Calculated properties

## the gas-phase protolysis Zn(C2H5)2 + CH3OH → Zn(C2H5)(CH3O) + C2H6
transition-state theory with Eckart tunneling on r2SCAN-D4//ωB97X-D3(BJ) results
remark: the same calculation in ωB97M-V missed its lab check on rates
log10 of the rate constant in cm³ molecule⁻¹ s⁻¹ (100 °C, high-pressure limit): -20.0
log10 of the rate constant in cm³ molecule⁻¹ s⁻¹ (200 °C, high-pressure limit): -18.9
log10 of the rate constant in cm³ molecule⁻¹ s⁻¹ (300 °C, high-pressure limit): -18.0
log10 of the rate constant in cm³ molecule⁻¹ s⁻¹ (400 °C, high-pressure limit): -17.4

## rearranged form of bare monoclinic HfO2(001), recoil ejection of O from the surface, kick 25° from the outward normal at a random open azimuth to the O atom, which has 2 O-Hf bonds to the surface and is outermost, 1.06 nm² cell at 0 K
HSE06 on r2SCAN geometries results
remark: not checked against measurements
frozen-atom removal energy (to take neutral O far away with every atom frozen): 9.38 eV

## Al1 Cu1(310) surface [C2/m], outer planes as cut: Cu/Al/Cu/Al at depths of 0.0/0.2/0.6/0.9 Å, axes: 12.1 × 4.1 × 6.9 Å
r2SCAN+rVV10//rev-vdW-DF2 results
remark: not checked against measurements
surface energy (at mid-range chemical potentials): 2.0 J/m²

## Nb [Im-3m], free-standing 0.66 nm thick (100) film, 4 atomic layers
RPBE on rescaled r2SCAN geometries results
remark: functionals differ widely on its moments
largest atomic magnetic moment: 0.44 μB
lowest atomic magnetic moment (negative if opposed to the largest): -0.01 μB
net sum of the atomic magnetic moments (per 4-atom cell): 0.86 μB

## amorphous mixed oxide of indium, gallium and zinc in the atomic proportions 2:1:1, Zn atom (bonded to 5 O; 3.52 Å from the defect) at an O vacancy holding one H (charge +1; as H on metal; the missing O was bonded to 3 In and 1 Zn; nearest metals Zn at 1.9 Å, In at 2.1 Å, In at 2.5 Å, In at 2.6 Å and Zn at 3.5 Å)
HSE06 on r2SCAN geometries results
remark: such values missed their lab check; a learned potential made the glass; the sign means little, as η is near 1
quadrupole coupling C_Q of ⁶⁷Zn: 8.0 MHz

## adsorbed cyclo-C(CH2CH3)(O)CCHCHCHCH on the (321) surface of molybdenum
rev-vdW-DF2 results
net Bader charge on the adsorbate: -1.83 e
work function change on adsorption (one adsorbate per 1.11 nm²): -0.66 eV
highest harmonic wavenumber of the adsorbate: 3096 cm-1

## interstitial N in a stack of amorphous SiO2 sandwiched between Ru(0001) electrodes, with an excess of 1.1 O per nm², d = 1.0 Å from the electrode's outermost plane, interface 1, 10.5×10¹³ cm^-2
PBEsol results
remark: one site in one model; not checked against measurements
formation energy at the electrode's Fermi level (against N2 molecules): -1.58 eV

## N dangling bond (backed by two Si) with added H near the interface of SiO2 on Si3N4 (model 2), 1.2 Å from interface 2 on the amorphous Si3N4 side
HISS results
remark: one site in one model; one charge is only metastable; a lower structure may be missing; the same calculation in HSE06 missed its lab check
transition level above valence band of amorphous Si3N4 (+1/0): -1.29 eV

## α-quartz GeO2 [P3121], pair made of an oxygen monovacancy and an interstitial hydrogen atom, charge +1, atom: Ge with 3 O at 1.74 to 1.95 Å and 1 Ge at 2.50 Å, 1.3 Å from the defect
HSE06 ΔSCF on r2SCAN geometries results
remark: such values missed their lab check
core-level Ge 2p binding-energy shift (relative to the perfect crystal): 0.89 eV

## neutral Rb atom interacting with a neutral Nb atom in vacuum, best candidate found for the electronic ground state
scalar-relativistic r2SCAN results
energy of the next electron configuration found above the lowest (0.3 Å apart): 0.59 eV
energy of the next electron configuration found above the lowest (0.5 Å apart): 0.58 eV
energy of the next electron configuration found above the lowest (0.6 Å apart): 0.84 eV
energy of the next electron configuration found above the lowest (0.7 Å apart): 0.73 eV
energy of the next electron configuration found above the lowest (0.8 Å apart): 0.14 eV
energy of the next electron configuration found above the lowest (0.9 Å apart): 0.16 eV

## splitting of adsorbed SiI3OH into adsorbed SiI2OH and one iodine adatom on the silicon-terminated (10-11) plane of hexagonal MoSi2
RPBE//rev-vdW-DF2 results
energy of the transition state relative to the gas-phase reactant: 1.09 eV

## a-TiO2 (4.1 OH/nm²) after the reaction O-H* + Ru(tmm)(CO)3 → O-Ru(CO)3(tmm·H)*, H2 adsorbed, 1.46 nm² supercell
HSE06-D3(BJ)//r2SCAN+rVV10 results
remark: not checked against measurements; one patch of a glass that a learned potential made
molecular adsorption energy (negative if bound): -0.10 eV

## splitting of a free TiHCl2 molecule into neutral TiHCl and Cl fragments
CCSD(T)//ωB97X-D3(BJ) results
remark: not checked against measurements
bond dissociation energy at 0 K: 4.77 eV

## F-decorated asymmetric Σ75 (3 -4 0)/(2 -11 10) GB (52.2°) in fcc Cu, minimum-energy arrangement found, solute density 4.17 atoms nm⁻²
LAK + Landauer transport results
remark: the same calculation in r2SCAN missed its lab check on pure metals' clean boundaries; the solute changed the boundary's structure
specific resistance added to the clean boundary's: 0.345 fΩ m²
specific resistance: 0.547 fΩ m²
mean electron reflection probability: 38.9 %
Landauer conductance per area: 0.7122 ×10¹⁵ S/m²

## ionizing collision of an electron with a free CF3CH2CH3 molecule producing CF3CH2CH2 + H⁺ + 2e, parent molecule: 1,1,1-trifluoropropane
CCSD(T)//ωB97X-D3(BJ) results
thermochemical threshold energy at 0 K: 17.95 eV

## rutile TiO2 supercell (8 formula units) with 1 Ta substituting for Ti and 1 N for O, lowest-energy configuration in the search, zero-stress geometry, symmetry Cm
r2SCAN+rVV10 results
remark: not checked against measurements
mean bond length of Ti: 1.960 Å
shortest bond of Ti: 1.862 Å
effective coordination number of Ti: 5.8
largest displacement of Ti from its ideal site: 0.11 Å
mean bond length of Ta: 1.978 Å
shortest bond of Ta: 1.957 Å

## zinc-blende Si0.5Ge0.5, pair made of a boron dopant on a germanium site and a silicon monovacancy, atomically ordered alloy, global-minimum geometry for each charge state q
HSE06 results
remark: not checked against measurements
transition level above valence band (+1/0): 0.16 eV
pressure coefficient of the transition level's height above the valence band (+1/0): -28 meV/GPa
pressure coefficient of the transition level's depth below the conduction band (+1/0): 11 meV/GPa

## β-Si3N4(0001) with mixed NH2 (6.0 per nm²) and NH (6.0 per nm²) termination, reaction N-Si(SiCl3)Cl2* + NH3 → N-Si(SiCl3)Cl(NH2)* + HCl (co-reactant's ligand exchange; following N-H* + Si2Cl6 → N-Si(SiCl3)Cl2* + HCl; the grafted Si is bonded to one NH of the surface; SiCl3 = trichlorosilyl), 1.50 nm² surface cell
transition-state theory on ωB97M-V//r2SCAN+rVV10 results
remark: r2SCAN+rVV10 missed its lab check on barriers; the products lie above the transition state; the saddle may be that of another motion
log10 of the rate of crossing the barrier in s⁻¹ (from the gas at 1 Torr, per free site, 100 °C): 0.5
log10 of the rate of crossing the barrier in s⁻¹ (from the gas at 1 Torr, per free site, 200 °C): 0.9
log10 of the rate of crossing the barrier in s⁻¹ (from the gas at 1 Torr, per free site, 300 °C): 1.3
log10 of the rate of crossing the barrier in s⁻¹ (from the gas at 1 Torr, per free site, 400 °C): 1.5
log10 of the rate constant of crossing the barrier in s⁻¹ (from the adsorbed state, 100 °C): 6.2
log10 of the rate constant of crossing the barrier in s⁻¹ (from the adsorbed state, 200 °C): 7.9

## the aqueous equilibrium [Cu(HO2)2(H2O)3] + HO2⁻ ⇌ [Cu(HO2)3(H2O)]⁻ + 2 H2O, ligand, in any protonation state: peroxide
r2SCAN-D4/SMD//B3LYP-D4 with no outer waters results
remark: the same calculation in ωB97M-V/SMD missed its lab check; the method's mean absolute error on like measurements is 8.8 log units
log10 of the binding constant at 25 °C: 11.2

## zinc-blende AlP, interstitial cobalt atom
r2SCAN with HSE06 band edges results
remark: a lower state may be missing; less sure for a partly filled d or f shell; a charge may not be stable
transition level above valence band (+2/+1): 0.09 eV
transition level below conduction band (+2/+1): 2.19 eV

## AlH(CH3)(a) → AlH(a) + CH3(a), θ-CuAl2(001), Al termination
harmonic transition-state theory on r2SCAN+rVV10//rev-vdW-DF2 results
remark: the same calculation in rev-vdW-DF2 missed its lab check on barriers
log10 of the forward rate constant in s⁻¹ (200 °C): 7.5
log10 of the forward rate constant in s⁻¹ (300 °C): 8.3
log10 of the forward rate constant in s⁻¹ (400 °C): 8.8
log10 of the backward rate constant in s⁻¹ (300 °C, per site at unit coverages): 9.7

## dissociative electron ionisation of an isolated TiF4(OH2) molecule into TiF3(OH2)⁺, atomic fluorine and 2 outgoing electrons
ωB97M-V//ωB97X-D3(BJ) results
remark: not checked against measurements
thermochemical threshold energy at 0 K: 12.93 eV

## hexagonal MoTe2, interstitial carbon atom
r2SCAN+rVV10 with HSE06 band edges results
remark: a lower state may be missing
highest stable charge: 2 e
lowest stable charge: 0.00 e

## gaseous InH3(NHMe2)⁻, doublet, in loosely held pieces, anion of: (dimethylamine)trihydridoindium
ωB97X-D3(BJ) results
remark: the ion is at best metastable
zero-point energy: 2.975 eV